Q: What does ωB97M-V//ωB97X-D3(BJ) give for gaseous RhH3 (name: rhodium trihydride)?
A: The proportion of Rh 4d character in the extra electron's orbital in the optimised anion structure is 100 % and the root-mean-square radius of the excess electron's orbital at the optimized anion geometry is 1.0 Å.

Q: What does r²SCAN give for Mo diffusion via vacancies in C1 W1 (P-6m2, no. 187) (replacing tungsten, paired with a vacancy on the W sublattice, rich limits from elemental solids or vacancy formation energy falling to zero, secondary compounds ignored) (remark: this method missed its lab check; diffusion in real samples may be far faster)?
A: The Ea for diffusion, equilibrium cv, W-rich is 10.43 eV and the Ea for diffusion, equilibrium cv, C-rich is 9.97 eV.

Q: What does transition-state theory on RPBE//r²SCAN+rVV10 give for the reaction H* + H* → H2(g) (recombinative desorption) at two bonded surface atoms (Ge-H and Ge-H) on hydrogen-terminated Si(110) surface (cell cross-section 1.25 nm² parallel to the surface) (remark: r2SCAN+rVV10 missed its lab check on barriers; a higher saddle may lie on the way; other bonds change too; the surface rearranged as it relaxed)?
A: The log10(k/s⁻¹) at 400 °C is -2.8, the log10(k/s⁻¹) at 600 °C is 1.0, the log10(k/s⁻¹) at 800 °C is 3.4 and the log10(k/s⁻¹) at 1000 °C is 5.1.

Task: estimate the r²SCAN result for P21/c monoclinic HfO2 with cation-site Nb (6.25%) and anion-site N (3.12%) (relaxed lattice parameters and positions (zero stress), one Hf30Nb2O62N2 SQS, no configurational averaging) (remark: not checked against measurements).
Answer: energy difference from the polar Pca2_1 phase, E − E(Pca2_1) -69.6 meV per formula unit